an O vacancy near the interface of SiO2 on Si(001) (model 2) (1.4 Å into the Si from interface 1, total charge 0, reaction: Si-Si + H2O → Si-OH + H-Si) was studied in HSE06 (remark: one path at one site in one model; may include a change elsewhere in the stack; not checked against measurements), where its energy change from the isolated neutral site and gaseous H2O to the initial state equals 0.05 eV, its relative energy of the transition state (zero: separated neutral site and H2O gas molecule) equals 1.40 eV and its EFS relative to neutral site + H2O(g) equals 0.10 eV.